Within DFT-r2SCAN, Co₃Ca₂O₈ (C2/m, monoclinic) is found to have a particle elongation (Gibbs–Wulff construction) of 1.16, a flatness of the equilibrium crystal shape of 1.11, a percentage of total facet area from the dominant form in the equilibrium morphology of 32 %, an area-averaged γ of the equilibrium crystal shape (ECS) of 1.024 J/m2, a 5 nm particle formation energy of -1.758 eV per atom and a degree of sphericity of the equilibrium crystal habit of 0.92. Within DFT-r2SCAN, TiHf₁₂N₇ (R-3, rhombohedral) is found to have a particle elongation (Gibbs–Wulff construction) of 1, a flatness of the equilibrium crystal shape of 1, an area-averaged γ of the equilibrium crystal shape (ECS) of 1.789 J/m2 and a 5 nm particle formation energy of -1.090 eV per atom.